Au(NH3)3(OH)²⁺ (aq), square planar, spin multiplicity 1 / B3LYP-D4/C-PCM with 12 explicit outer waters / ⟨r(Au–NH₃)⟩: 2.051 Å / mean gold–oxygen distance for coordinated OH⁻: 1.987 Å / number of solute–outer water hydrogen bonds with the solute as donor: 7 / n_HB accepted from outer-shell waters: 1